Relaxed structures from a DFT study of CH2OH adsorbed on Rh(211) precovered with 1.7 (Cp) per nm²

They can include metastable forms and reference structures, such as a clean host or a free molecule. Learned potentials proposed many of the starting structures, and made any amorphous part.

A slab (C16H18ORh120), relaxed in rev-vdW-DF2 with the first 60 atoms held:
155
Lattice="13.4753 0 0 -2.6951 13.2031 0 0 0 25" pbc="T T F"
Rh 6.738 0 6
Rh -0.27 1.32 6
Rh 6.199 2.641 6
Rh -0.808 3.961 6
Rh 5.66 5.281 6
Rh -1.347 6.601 6
Rh 5.121 7.922 6
Rh -1.887 9.242 6
Rh 4.582 10.562 6
Rh -2.426 11.883 6
Rh 2.156 0.44 6.778
Rh 8.624 1.76 6.778
Rh 1.617 3.081 6.778
Rh 8.085 4.401 6.778
Rh 1.078 5.721 6.778
Rh 7.546 7.042 6.778
Rh 0.539 8.362 6.778
Rh 7.007 9.682 6.778
Rh 0 11.002 6.778
Rh 6.468 12.323 6.778
Rh 11.05 0.88 7.556
Rh 4.043 2.2 7.556
Rh 10.511 3.521 7.556
Rh 3.504 4.841 7.556
Rh 9.972 6.161 7.556
Rh 2.965 7.482 7.556
Rh 9.433 8.802 7.556
Rh 2.426 10.122 7.556
Rh 8.894 11.443 7.556
Rh 1.887 12.763 7.556
Rh 0 0 8.334
Rh 6.468 1.32 8.334
Rh -0.539 2.641 8.334
Rh 5.929 3.961 8.334
Rh -1.078 5.281 8.334
Rh 5.39 6.601 8.334
Rh -1.617 7.922 8.334
Rh 4.851 9.242 8.334
Rh -2.156 10.562 8.334
Rh 4.312 11.883 8.334
Rh 8.894 0.44 9.112
Rh 1.887 1.76 9.112
Rh 8.355 3.081 9.112
Rh 1.347 4.401 9.112
Rh 7.816 5.721 9.112
Rh 0.808 7.042 9.112
Rh 7.277 8.362 9.112
Rh 0.27 9.682 9.112
Rh 6.738 11.002 9.112
Rh -0.269 12.323 9.112
Rh 4.312 0.88 9.89
Rh 10.78 2.2 9.89
Rh 3.773 3.521 9.89
Rh 10.241 4.841 9.89
Rh 3.234 6.161 9.89
Rh 9.702 7.482 9.89
Rh 2.695 8.802 9.89
Rh 9.163 10.122 9.89
Rh 2.156 11.443 9.89
Rh 8.624 12.763 9.89
Rh 12.647 3.954 10.647
Rh 12.123 6.601 10.632
Rh 13.189 1.31 10.662
Rh 6.175 2.638 10.674
Rh 5.64 5.279 10.689
Rh 5.1 7.921 10.674
Rh 11.569 9.251 10.651
Rh 4.567 10.559 10.66
Rh 11.039 11.881 10.661
Rh 4.029 13.196 10.66
Rh 2.145 0.426 11.415
Rh 8.602 1.748 11.388
Rh 1.592 3.061 11.402
Rh 8.046 4.392 11.4
Rh 1.048 5.717 11.397
Rh 7.505 7.041 11.403
Rh 0.506 8.366 11.401
Rh 6.98 9.681 11.418
Rh -0.015 11.014 11.412
Rh 6.454 12.303 11.411
Rh 11.051 0.858 12.194
Rh 4.058 2.187 12.205
Rh 10.506 3.514 12.172
Rh 3.506 4.835 12.168
Rh 9.956 6.174 12.16
Rh 2.972 7.49 12.18
Rh 9.43 8.804 12.209
Rh 2.425 10.143 12.196
Rh 8.893 11.439 12.186
Rh 1.892 12.765 12.192
Rh 6.472 1.309 13.021
Rh 12.917 2.632 13.025
Rh 12.364 5.281 13.007
Rh 11.843 7.928 12.984
Rh 4.841 9.259 13.037
Rh -2.149 10.57 13.029
Rh 4.317 11.888 13.042
Rh 10.774 13.187 13.025
Rh 5.368 6.621 13.242
Rh 5.927 3.925 13.256
Rh 8.872 0.458 13.679
Rh 1.824 1.764 13.684
Rh 8.373 3.051 13.693
Rh 1.258 4.397 13.688
Rh 7.802 5.71 13.72
Rh 0.747 7.036 13.702
Rh 7.301 8.358 13.675
Rh 0.244 9.645 13.68
Rh 6.686 10.997 13.832
Rh -0.334 12.308 13.828
Rh 10.742 2.208 14.409
Rh 3.606 3.533 14.417
Rh 10.217 4.849 14.45
Rh 3.079 6.121 14.422
Rh 9.728 7.467 14.445
Rh 2.614 8.769 14.406
Rh 4.233 0.87 14.463
Rh 9.12 10.114 14.466
Rh 2.087 11.403 14.472
Rh 8.559 12.776 14.475
C 6.1 4.168 15.474
C 6.75 5.507 15.485
C 5.627 6.484 15.467
H 11.931 7.287 15.667
H 6.666 3.295 15.82
H 5.799 7.512 15.806
C 4.714 4.337 15.975
C 4.419 5.791 15.974
C 6.84 11.011 15.996
C -0.195 12.333 15.99
H 12.12 5.162 16.247
C 11.097 5.555 16.155
H 7.557 5.674 16.225
O 11.117 7.003 16.16
C 3.091 0.46 16.264
C 7.916 10.032 16.271
H 5.802 10.795 16.277
C 0.882 11.357 16.278
H -1.232 12.116 16.27
C 7.435 12.337 16.281
H 2.485 1.321 16.547
C 4.486 0.298 16.565
H 7.716 8.999 16.56
H 0.675 10.328 16.574
C 9.128 10.739 16.572
C 2.092 12.069 16.574
C 8.83 12.171 16.577
H 6.833 13.198 16.572
H 4.366 3.715 16.815
H 3.857 6.232 16.811
H 5.122 1.041 17.049
H 10.448 5.248 16.99
H 10.008 10.305 17.049
H 2.973 11.648 17.058
H 9.466 12.914 17.058

A slab (C16H18ORh120), relaxed in rev-vdW-DF2 with the first 60 atoms held:
155
Lattice="13.4753 0 0 -2.6951 13.2031 0 0 0 25" pbc="T T F"
Rh 6.738 0 6
Rh -0.27 1.32 6
Rh 6.199 2.641 6
Rh -0.808 3.961 6
Rh 5.66 5.281 6
Rh -1.347 6.601 6
Rh 5.121 7.922 6
Rh -1.887 9.242 6
Rh 4.582 10.562 6
Rh -2.426 11.883 6
Rh 2.156 0.44 6.778
Rh 8.624 1.76 6.778
Rh 1.617 3.081 6.778
Rh 8.085 4.401 6.778
Rh 1.078 5.721 6.778
Rh 7.546 7.042 6.778
Rh 0.539 8.362 6.778
Rh 7.007 9.682 6.778
Rh 0 11.002 6.778
Rh 6.468 12.323 6.778
Rh 11.05 0.88 7.556
Rh 4.043 2.2 7.556
Rh 10.511 3.521 7.556
Rh 3.504 4.841 7.556
Rh 9.972 6.161 7.556
Rh 2.965 7.482 7.556
Rh 9.433 8.802 7.556
Rh 2.426 10.122 7.556
Rh 8.894 11.443 7.556
Rh 1.887 12.763 7.556
Rh 0 0 8.334
Rh 6.468 1.32 8.334
Rh -0.539 2.641 8.334
Rh 5.929 3.961 8.334
Rh -1.078 5.281 8.334
Rh 5.39 6.601 8.334
Rh -1.617 7.922 8.334
Rh 4.851 9.242 8.334
Rh -2.156 10.562 8.334
Rh 4.312 11.883 8.334
Rh 8.894 0.44 9.112
Rh 1.887 1.76 9.112
Rh 8.355 3.081 9.112
Rh 1.347 4.401 9.112
Rh 7.816 5.721 9.112
Rh 0.808 7.042 9.112
Rh 7.277 8.362 9.112
Rh 0.27 9.682 9.112
Rh 6.738 11.002 9.112
Rh -0.269 12.323 9.112
Rh 4.312 0.88 9.89
Rh 10.78 2.2 9.89
Rh 3.773 3.521 9.89
Rh 10.241 4.841 9.89
Rh 3.234 6.161 9.89
Rh 9.702 7.482 9.89
Rh 2.695 8.802 9.89
Rh 9.163 10.122 9.89
Rh 2.156 11.443 9.89
Rh 8.624 12.763 9.89
Rh 5.103 7.907 10.647
Rh 4.564 10.564 10.648
Rh 6.723 0.003 10.662
Rh 13.193 1.32 10.663
Rh 6.188 2.639 10.669
Rh 12.652 3.955 10.667
Rh 5.646 5.274 10.659
Rh 12.113 6.6 10.654
Rh 11.567 9.239 10.658
Rh 11.03 11.884 10.664
Rh 2.14 0.449 11.417
Rh 8.616 1.757 11.421
Rh 1.607 3.064 11.415
Rh 8.07 4.403 11.427
Rh 1.057 5.709 11.399
Rh 7.526 7.01 11.429
Rh 0.515 8.36 11.387
Rh 6.974 9.675 11.403
Rh -0.029 11.01 11.401
Rh 6.439 12.334 11.418
Rh 11.052 0.882 12.191
Rh 4.048 2.2 12.198
Rh 10.516 3.519 12.217
Rh 3.509 4.822 12.197
Rh 9.973 6.159 12.182
Rh 2.957 7.485 12.194
Rh 9.43 8.785 12.19
Rh 2.426 10.124 12.167
Rh 8.892 11.453 12.192
Rh 1.889 12.786 12.208
Rh -0.003 0.01 13.029
Rh 6.472 1.325 13.034
Rh -0.535 2.646 13.036
Rh 5.924 3.962 13.027
Rh -1.08 5.293 13.026
Rh 5.379 6.593 13.024
Rh -1.615 7.915 13.037
Rh 4.835 9.236 12.995
Rh 11.313 10.556 13.039
Rh 4.288 11.886 13.027
Rh 8.334 3.079 13.67
Rh 1.317 4.429 13.679
Rh 0.797 7.06 13.694
Rh 7.233 8.385 13.671
Rh 0.24 9.664 13.69
Rh 6.705 10.972 13.68
Rh -0.296 12.293 13.688
Rh 8.833 0.412 13.835
Rh 1.83 1.75 13.828
Rh 7.755 5.723 13.899
Rh 10.238 4.859 14.442
Rh 3.168 6.162 14.41
Rh 9.102 10.113 14.394
Rh 2.088 11.374 14.448
Rh 4.249 0.85 14.473
Rh 10.718 2.175 14.471
Rh 3.701 3.532 14.479
Rh 9.646 7.516 14.47
Rh 2.679 8.774 14.452
Rh 8.565 12.718 14.466
H 4.605 9.862 15.644
C 9.004 0.394 15.994
C 1.965 1.778 15.991
C 7.953 5.071 16.037
C 7.434 6.405 15.987
H 6.381 6.664 16.104
H 7.336 4.183 16.186
O 3.769 9.76 16.171
C 3.11 11.047 16.187
H 7.973 0.184 16.3
C 3.033 0.792 16.273
H 0.926 1.567 16.266
C 9.588 1.723 16.267
C 2.565 3.101 16.278
C 8.538 7.333 16.309
H 3.849 11.846 16.346
C 7.393 12.627 16.279
C 9.395 5.133 16.352
C 9.725 6.55 16.514
C 11.294 0.145 16.572
C 4.248 1.493 16.578
C 10.984 1.574 16.568
H 8.967 2.564 16.569
C 3.957 2.927 16.581
H 1.966 3.965 16.57
H 7.196 11.596 16.576
H 0.122 12.965 16.558
H 8.361 8.319 16.741
H 9.88 4.378 16.979
H 10.625 6.897 17.02
H 2.363 11.003 16.995
H 9.487 12.927 17.045
H 5.122 1.062 17.069
H 11.615 2.323 17.051
H 4.593 3.665 17.071

A slab (C16H18ORh120), relaxed in rev-vdW-DF2 with the first 60 atoms held:
155
Lattice="13.4753 0 0 -2.6951 13.2031 0 0 0 25" pbc="T T F"
Rh 6.738 0 6
Rh -0.27 1.32 6
Rh 6.199 2.641 6
Rh -0.808 3.961 6
Rh 5.66 5.281 6
Rh -1.347 6.601 6
Rh 5.121 7.922 6
Rh -1.887 9.242 6
Rh 4.582 10.562 6
Rh -2.426 11.883 6
Rh 2.156 0.44 6.778
Rh 8.624 1.76 6.778
Rh 1.617 3.081 6.778
Rh 8.085 4.401 6.778
Rh 1.078 5.721 6.778
Rh 7.546 7.042 6.778
Rh 0.539 8.362 6.778
Rh 7.007 9.682 6.778
Rh 0 11.002 6.778
Rh 6.468 12.323 6.778
Rh 11.05 0.88 7.556
Rh 4.043 2.2 7.556
Rh 10.511 3.521 7.556
Rh 3.504 4.841 7.556
Rh 9.972 6.161 7.556
Rh 2.965 7.482 7.556
Rh 9.433 8.802 7.556
Rh 2.426 10.122 7.556
Rh 8.894 11.443 7.556
Rh 1.887 12.763 7.556
Rh 0 0 8.334
Rh 6.468 1.32 8.334
Rh -0.539 2.641 8.334
Rh 5.929 3.961 8.334
Rh -1.078 5.281 8.334
Rh 5.39 6.601 8.334
Rh -1.617 7.922 8.334
Rh 4.851 9.242 8.334
Rh -2.156 10.562 8.334
Rh 4.312 11.883 8.334
Rh 8.894 0.44 9.112
Rh 1.887 1.76 9.112
Rh 8.355 3.081 9.112
Rh 1.347 4.401 9.112
Rh 7.816 5.721 9.112
Rh 0.808 7.042 9.112
Rh 7.277 8.362 9.112
Rh 0.27 9.682 9.112
Rh 6.738 11.002 9.112
Rh -0.269 12.323 9.112
Rh 4.312 0.88 9.89
Rh 10.78 2.2 9.89
Rh 3.773 3.521 9.89
Rh 10.241 4.841 9.89
Rh 3.234 6.161 9.89
Rh 9.702 7.482 9.89
Rh 2.695 8.802 9.89
Rh 9.163 10.122 9.89
Rh 2.156 11.443 9.89
Rh 8.624 12.763 9.89
Rh 6.184 2.633 10.647
Rh 13.188 1.317 10.66
Rh 12.647 3.958 10.653
Rh 5.639 5.284 10.652
Rh 12.109 6.606 10.662
Rh 5.106 7.925 10.66
Rh 11.578 9.243 10.665
Rh 4.572 10.56 10.67
Rh 11.03 11.874 10.677
Rh 4.029 13.19 10.653
Rh 2.139 0.425 11.392
Rh 8.604 1.734 11.423
Rh 1.6 3.076 11.388
Rh 8.051 4.393 11.396
Rh 1.045 5.726 11.398
Rh 7.517 7.053 11.416
Rh 0.524 8.373 11.416
Rh 6.998 9.68 11.421
Rh -0.013 10.992 11.421
Rh 6.457 12.322 11.425
Rh 11.051 0.874 12.192
Rh 4.049 2.187 12.169
Rh 10.51 3.514 12.176
Rh 3.497 4.849 12.175
Rh 9.97 6.174 12.184
Rh 2.962 7.5 12.197
Rh 9.434 8.812 12.194
Rh 2.43 10.125 12.196
Rh 8.902 11.45 12.241
Rh 1.891 12.755 12.216
Rh 0.005 0.011 13.038
Rh 6.47 1.309 13.002
Rh -0.527 2.642 13.028
Rh 5.897 3.955 13.011
Rh 12.385 5.28 13.028
Rh 5.371 6.6 13.036
Rh -1.612 7.935 13.031
Rh 4.85 9.241 13.032
Rh 11.316 10.566 13.046
Rh 4.318 11.885 13.039
Rh 1.858 1.767 13.692
Rh 8.314 3.095 13.677
Rh 1.319 4.395 13.699
Rh 7.785 5.679 13.667
Rh 0.79 7.004 13.679
Rh 6.706 11.005 13.677
Rh -0.282 12.365 13.686
Rh 7.22 8.302 13.806
Rh 0.214 9.673 13.828
Rh 8.831 0.446 13.881
Rh 10.725 2.236 14.434
Rh 3.711 3.496 14.445
Rh 10.181 4.831 14.383
Rh 3.179 6.124 14.411
Rh 4.286 0.896 14.453
Rh 9.66 7.433 14.457
Rh 2.633 8.76 14.476
Rh 9.061 10.076 14.493
Rh 2.092 11.438 14.473
Rh 8.57 12.769 14.486
H 6.256 2.007 15.538
C 7.347 8.09 15.955
C 0.35 9.698 15.992
C 9.074 0.613 16.053
O 5.452 1.917 16.12
C 4.808 3.212 16.146
H 5.561 4.009 16.244
H 6.328 7.777 16.207
C 7.799 9.461 16.224
C 9.648 1.96 16.28
C 8.509 7.225 16.263
C 1.419 8.714 16.277
H -0.69 9.488 16.265
C 0.95 11.022 16.273
C 7.489 12.878 16.336
H 8.059 0.378 16.397
C 11.057 1.839 16.538
H 7.074 10.231 16.468
C 11.389 0.419 16.556
H 9.037 2.823 16.552
H 8.402 6.182 16.563
H 1.204 7.684 16.566
C 9.633 8.059 16.581
C 2.633 9.417 16.578
C 9.191 9.455 16.578
C 2.342 10.85 16.576
H 0.352 11.89 16.556
H 7.309 11.894 16.754
H 12.307 0.027 16.996
H 11.697 2.614 16.96
H 4.097 3.192 16.985
H 10.552 7.721 17.062
H 3.509 8.986 17.064
H 9.715 10.249 17.113
H 2.98 11.593 17.058

A slab (C16H18ORh120), relaxed in rev-vdW-DF2 with the first 60 atoms held:
155
Lattice="13.4753 0 0 -2.6951 13.2031 0 0 0 25" pbc="T T F"
Rh 6.738 0 6
Rh -0.27 1.32 6
Rh 6.199 2.641 6
Rh -0.808 3.961 6
Rh 5.66 5.281 6
Rh -1.347 6.601 6
Rh 5.121 7.922 6
Rh -1.887 9.242 6
Rh 4.582 10.562 6
Rh -2.426 11.883 6
Rh 2.156 0.44 6.778
Rh 8.624 1.76 6.778
Rh 1.617 3.081 6.778
Rh 8.085 4.401 6.778
Rh 1.078 5.721 6.778
Rh 7.546 7.042 6.778
Rh 0.539 8.362 6.778
Rh 7.007 9.682 6.778
Rh 0 11.002 6.778
Rh 6.468 12.323 6.778
Rh 11.05 0.88 7.556
Rh 4.043 2.2 7.556
Rh 10.511 3.521 7.556
Rh 3.504 4.841 7.556
Rh 9.972 6.161 7.556
Rh 2.965 7.482 7.556
Rh 9.433 8.802 7.556
Rh 2.426 10.122 7.556
Rh 8.894 11.443 7.556
Rh 1.887 12.763 7.556
Rh 0 0 8.334
Rh 6.468 1.32 8.334
Rh -0.539 2.641 8.334
Rh 5.929 3.961 8.334
Rh -1.078 5.281 8.334
Rh 5.39 6.601 8.334
Rh -1.617 7.922 8.334
Rh 4.851 9.242 8.334
Rh -2.156 10.562 8.334
Rh 4.312 11.883 8.334
Rh 8.894 0.44 9.112
Rh 1.887 1.76 9.112
Rh 8.355 3.081 9.112
Rh 1.347 4.401 9.112
Rh 7.816 5.721 9.112
Rh 0.808 7.042 9.112
Rh 7.277 8.362 9.112
Rh 0.27 9.682 9.112
Rh 6.738 11.002 9.112
Rh -0.269 12.323 9.112
Rh 4.312 0.88 9.89
Rh 10.78 2.2 9.89
Rh 3.773 3.521 9.89
Rh 10.241 4.841 9.89
Rh 3.234 6.161 9.89
Rh 9.702 7.482 9.89
Rh 2.695 8.802 9.89
Rh 9.163 10.122 9.89
Rh 2.156 11.443 9.89
Rh 8.624 12.763 9.89
Rh 6.718 0 10.654
Rh 13.185 1.317 10.658
Rh 6.184 2.642 10.655
Rh 12.651 3.962 10.666
Rh 5.646 5.281 10.668
Rh 12.115 6.597 10.667
Rh 5.108 7.919 10.662
Rh 11.579 9.236 10.66
Rh 4.563 10.55 10.662
Rh 11.029 11.876 10.658
Rh 2.13 0.433 11.392
Rh 8.592 1.77 11.416
Rh 1.598 3.084 11.395
Rh 8.066 4.396 11.425
Rh 1.062 5.728 11.414
Rh 7.533 7.045 11.427
Rh 0.526 8.346 11.42
Rh 6.998 9.655 11.42
Rh -0.021 10.985 11.398
Rh 6.44 12.316 11.398
Rh 11.049 0.893 12.19
Rh 4.043 2.211 12.171
Rh 10.512 3.523 12.191
Rh 3.505 4.855 12.203
Rh 9.977 6.159 12.218
Rh 2.964 7.486 12.195
Rh 9.437 8.798 12.186
Rh 2.422 10.125 12.237
Rh 8.894 11.425 12.191
Rh 1.883 12.751 12.174
Rh 13.474 0 13.04
Rh 6.44 1.318 13.034
Rh -0.534 2.637 13.032
Rh 5.921 3.959 13.037
Rh -1.076 5.275 13.041
Rh 5.382 6.614 13.025
Rh -1.615 7.919 13.035
Rh 4.848 9.241 13.021
Rh 11.315 10.557 13.039
Rh 4.304 11.885 13.011
Rh 8.869 0.411 13.672
Rh 1.88 1.743 13.697
Rh 1.337 4.361 13.679
Rh 7.788 5.719 13.669
Rh 0.234 9.698 13.683
Rh 6.7 11.026 13.667
Rh -0.306 12.322 13.689
Rh 8.293 3.048 13.818
Rh 0.755 7.017 13.824
Rh 7.216 8.364 13.896
Rh 3.733 3.474 14.414
Rh 9.692 7.495 14.446
Rh 2.113 11.456 14.436
Rh 8.568 12.755 14.393
Rh 4.241 0.846 14.479
Rh 10.72 2.157 14.463
Rh 10.165 4.812 14.475
Rh 3.177 6.117 14.478
Rh 2.623 8.79 14.476
Rh 9.107 10.155 14.473
C 8.43 3.001 15.977
C 0.889 7.031 15.986
C 7.39 7.717 16.031
C 6.888 9.057 15.982
H 5.837 9.331 16.088
H 6.762 6.836 16.178
C 9.524 2.045 16.265
H 7.396 2.769 16.256
C 8.995 4.337 16.255
C 1.967 6.059 16.277
H -0.15 6.81 16.257
C 1.474 8.361 16.267
C 8 9.972 16.309
C 4.711 0.318 16.394
C 8.832 7.76 16.351
H 8.362 5.172 16.545
C 9.177 9.174 16.516
H 5.76 0.567 16.604
H 9.337 1.009 16.551
C 10.718 2.78 16.573
C 10.389 4.205 16.572
H 1.763 5.027 16.567
C 3.173 6.776 16.583
C 2.866 8.207 16.581
H 0.861 9.217 16.551
O 1.913 12.072 16.597
H 7.832 10.959 16.744
H 0.963 11.872 16.717
H 11.611 2.371 17.047
H 9.303 6.998 16.98
H 10.077 9.511 17.029
H 4.02 0.833 17.081
H 11.004 4.957 17.07
H 4.05 6.354 17.074
H 3.485 8.956 17.076

A slab (C15H15Rh120), relaxed in rev-vdW-DF2 with the first 60 atoms held:
150
Lattice="13.4753 0 0 -2.6951 13.2031 0 0 0 25" pbc="T T F"
Rh 6.738 0 6
Rh -0.27 1.32 6
Rh 6.199 2.641 6
Rh -0.808 3.961 6
Rh 5.66 5.281 6
Rh -1.347 6.601 6
Rh 5.121 7.922 6
Rh -1.887 9.242 6
Rh 4.582 10.562 6
Rh -2.426 11.883 6
Rh 2.156 0.44 6.778
Rh 8.624 1.76 6.778
Rh 1.617 3.081 6.778
Rh 8.085 4.401 6.778
Rh 1.078 5.721 6.778
Rh 7.546 7.042 6.778
Rh 0.539 8.362 6.778
Rh 7.007 9.682 6.778
Rh 0 11.002 6.778
Rh 6.468 12.323 6.778
Rh 11.05 0.88 7.556
Rh 4.043 2.2 7.556
Rh 10.511 3.521 7.556
Rh 3.504 4.841 7.556
Rh 9.972 6.161 7.556
Rh 2.965 7.482 7.556
Rh 9.433 8.802 7.556
Rh 2.426 10.122 7.556
Rh 8.894 11.443 7.556
Rh 1.887 12.763 7.556
Rh 0 0 8.334
Rh 6.468 1.32 8.334
Rh -0.539 2.641 8.334
Rh 5.929 3.961 8.334
Rh -1.078 5.281 8.334
Rh 5.39 6.601 8.334
Rh -1.617 7.922 8.334
Rh 4.851 9.242 8.334
Rh -2.156 10.562 8.334
Rh 4.312 11.883 8.334
Rh 8.894 0.44 9.112
Rh 1.887 1.76 9.112
Rh 8.355 3.081 9.112
Rh 1.347 4.401 9.112
Rh 7.816 5.721 9.112
Rh 0.808 7.042 9.112
Rh 7.277 8.362 9.112
Rh 0.27 9.682 9.112
Rh 6.738 11.002 9.112
Rh -0.269 12.323 9.112
Rh 4.312 0.88 9.89
Rh 10.78 2.2 9.89
Rh 3.773 3.521 9.89
Rh 10.241 4.841 9.89
Rh 3.234 6.161 9.89
Rh 9.702 7.482 9.89
Rh 2.695 8.802 9.89
Rh 9.163 10.122 9.89
Rh 2.156 11.443 9.89
Rh 8.624 12.763 9.89
Rh 6.724 0.001 10.661
Rh 13.193 1.319 10.664
Rh 6.189 2.639 10.669
Rh 12.65 3.952 10.668
Rh 5.646 5.276 10.66
Rh 12.113 6.6 10.654
Rh 5.104 7.914 10.655
Rh 11.566 9.238 10.658
Rh 4.563 10.563 10.654
Rh 11.029 11.884 10.664
Rh 2.139 0.449 11.414
Rh 8.616 1.757 11.419
Rh 1.604 3.064 11.413
Rh 8.07 4.404 11.426
Rh 1.054 5.703 11.396
Rh 7.526 7.011 11.427
Rh 0.513 8.357 11.388
Rh 6.976 9.676 11.398
Rh -0.034 11.008 11.397
Rh 6.441 12.333 11.412
Rh 11.052 0.884 12.193
Rh 4.047 2.202 12.196
Rh 10.516 3.519 12.22
Rh 3.51 4.82 12.198
Rh 9.972 6.158 12.183
Rh 2.96 7.47 12.175
Rh 9.43 8.785 12.191
Rh 2.416 10.13 12.173
Rh 8.893 11.454 12.192
Rh 1.884 12.785 12.198
Rh 0.005 0.007 13.033
Rh 6.469 1.323 13.033
Rh -0.536 2.642 13.039
Rh 5.924 3.961 13.027
Rh -1.081 5.29 13.027
Rh 5.375 6.596 13.024
Rh 11.858 7.915 13.036
Rh 4.827 9.242 13.026
Rh 11.311 10.556 13.034
Rh 4.297 11.887 13.037
Rh 8.331 3.079 13.668
Rh 1.321 4.429 13.681
Rh 0.786 7.05 13.692
Rh 7.232 8.383 13.666
Rh 0.25 9.667 13.692
Rh 6.707 10.972 13.669
Rh -0.284 12.286 13.68
Rh 8.834 0.41 13.818
Rh 1.835 1.75 13.825
Rh 7.753 5.722 13.896
Rh 10.235 4.856 14.444
Rh 3.166 6.183 14.41
Rh 2.636 8.789 14.409
Rh 9.102 10.112 14.394
Rh 2.102 11.394 14.41
Rh 4.254 0.841 14.476
Rh 10.708 2.17 14.479
Rh 3.704 3.533 14.478
Rh 9.645 7.516 14.469
Rh 8.564 12.718 14.464
C 8.969 0.36 15.978
C 1.962 1.773 15.988
C 7.936 5.074 16.033
C 7.435 6.414 15.985
H 6.386 6.688 16.1
H 7.308 4.193 16.181
H 7.934 0.127 16.251
C 3.031 0.79 16.273
H 0.922 1.56 16.26
C 9.54 1.692 16.259
C 2.558 3.098 16.274
C 8.551 7.327 16.31
C 7.362 12.601 16.265
C 9.379 5.115 16.35
C 9.728 6.528 16.512
H 7.167 11.566 16.548
C 11.254 0.125 16.576
C 4.244 1.494 16.579
C 10.934 1.553 16.575
H 8.911 2.53 16.552
C 3.95 2.928 16.579
H 1.956 3.961 16.563
H 0.123 12.963 16.561
H 8.386 8.313 16.749
H 9.853 4.352 16.974
H 10.633 6.863 17.016
H 5.118 1.064 17.068
H 11.552 2.302 17.073
H 4.582 3.667 17.072
H 9.445 12.912 17.058
